DFT results

crystal  case  method  remark  result
InGaZnO4 in a low-density amorphous state at 5.53 g/cm³  Zn atom (with a share of the trapped electrons; neighbours O at 1.98, 2.20 and 2.23 Å; nearest metal Ga at 2.42 Å; 1.77 Å from the defect) at an O vacancy (charge 0; the missing O was bonded to 1 Ga and 2 Zn; nearest metals Ga at 1.4 Å, Zn at 1.8 Å, Ga at 2.9 Å, Zn at 3.1 Å and Ga at 3.8 Å)  HSE06 on r²SCAN geometries  such values missed their lab check; a learned potential made the glass  ⁶⁷Zn C_Q -34.2 MHz; η_Q 0.11
glassy SiO2 of low density  one NH3 molecule  transition-state theory on rev-vdW-DF2 on r²SCAN+rVV10 geometries  not checked against measurements; the glass is a bond-switching model; may hold only below about 10^2 Pa; uncertain by an order of magnitude or more; a real film may be far more permeable; in some cells the top is approximate, as no saddle converged, or what the saddle joins is unconfirmed, or a lower path may be missing, or one of the path's saddles is unconfirmed, so the barrier may be too low  log10 of the permeation coefficient in mol/(m·s·Pa) (low-pressure limit, 25 °C, median of 5 cells) -14.4